Simulation summary

Sr2CaGa6 [P6/mmm]
functional: DFT-r2SCAN
mean atomic volume: 24.8 Å3/atom

HgNa4P2 [R-3m]
functional: the Wannier-Mott model (on r2SCAN's masses and permittivity)
exciton radius in the hydrogenic Wannier-Mott model: 12.3 Å
exciton binding energy Eb (Wannier–Mott model): 0.114 eV

Mg6SbAsN2 [P4/mmm]
functional: DFT-HSE06
theoretical band gap: 1.69 eV

ThTe4 [P4/nmm]
functional: rev-vdW-DF2
ρ_calc: 7.73 g/cc
energy relative to the most stable decomposition products: 38 meV per atom
density of states at the Fermi level: 0.47 per eV per atom